{"formula": "single Ir adatom on free-standing monolayer h-BN containing a B monovacancy with its 3 edge atoms substituted by O", "xc": "HSE06+rVV10 on r²SCAN+rVV10 geometries", "remark": "the same calculation in r2SCAN+rVV10 missed its lab check", "binding energy (at its deepest site, against the free atom, positive if bound) [eV]": 1.21, "energy relative to the free atom (at the transition state for passing through) [eV]": 0.56, "energy relative to an adatom on the pristine sheet (at its deepest site) [eV]": -0.31, "energy relative to an adatom on the pristine sheet (at the transition state for passing through) [eV]": 1.46}